{"formula": "MoI3", "sg": "P63/mcm", "xc": "r2SCAN+U+rVV10", "magnetization M [μB per atom]": 0.00}
{"formula": "AcO(NO3)", "sg": "Pmmn", "xc": "r2SCANh", "magnetization M [μB per atom]": 0.00}
{"formula": "Cs2AgFeBr6", "sg": "P-3m1", "xc": "r2SCAN+rVV10", "magnetization M [μB per atom]": 0.00}
{"formula": "U4Si3", "sg": "C2/m", "xc": "r2SCAN", "magnetization M [μB per atom]": 0.00}
{"formula": "CsAgSe", "sg": "I4/mmm", "xc": "HSE06", "magnetization M [μB per atom]": 0.00}
{"formula": "CsBeAuS2", "sg": "Cmme", "xc": "HSEsol", "magnetization M [μB per atom]": 0.00}
{"formula": "C15 ZrV2", "sg": "Fd-3m", "xc": "PBEsol", "magnetization M [μB per atom]": 0.00}
{"formula": "SrCaF4", "sg": "P-6", "xc": "r2SCAN", "magnetization M [μB per atom]": 0.00}
{"formula": "Pb2CuF6", "sg": "Cmcm", "xc": "r2SCAN", "magnetization M [μB per atom]": 0.00}
{"formula": "Rb2MnBr6", "sg": "Fm-3m", "xc": "r2SCAN+U", "magnetization M [μB per atom]": 0.00}
{"formula": "KCaCl3 (potassium calcium chloride)", "sg": "R-3", "xc": "r2SCAN+rVV10", "magnetization M [μB per atom]": 0.00}
{"formula": "Ca2AlTaO6", "sg": "P21/c", "xc": "r2SCAN", "magnetization M [μB per atom]": 0.00}
{"formula": "LiCrH2O", "sg": "Imm2", "xc": "r2SCAN", "magnetization M [μB per atom]": 0.00}
{"formula": "MgNiO(OH)F", "sg": "P3m1", "xc": "r2SCAN+U", "magnetization M [μB per atom]": 0.00}
{"formula": "Na2MnO3", "sg": "C2/m", "xc": "r2SCAN+U", "magnetization M [μB per atom]": 0.00}
{"formula": "Nb6InSn", "sg": "Pm-3", "xc": "PBE", "magnetization M [μB per atom]": 0.00}